Computed values

1. InGaZnO4 in a low-density amorphous state at 5.53 g/cm³, O atom (neighbours Ga at 1.85 Å (which has 4 O), Zn at 1.92 Å (4 O), In at 2.14 Å (5 O), Zn at 2.42 Å (3 O); 2.54 Å from the defect) at an O vacancy (charge 0; the missing O was bonded to 1 Ga and 2 Zn; nearest metals Zn at 1.7 Å, Ga at 1.9 Å, Zn at 2.5 Å, Zn at 3.3 Å and Ga at 3.8 Å), 1 eV broadening, energy scale calibrated to ZnO's measured peak: LAK with a full core hole on r²SCAN geometries (remark: not checked against measurements; a learned potential made the glass; it may ionize in a larger cell) O K-edge XANES peak height (absolute cross section, peak 1 of 3) 1.11 Mb, maximum cross-section σ_max of O K-edge absorption peak 2 of 3 0.62 Mb, O K-edge NEXAFS cross section at the 3rd of 3 maxima 0.42 Mb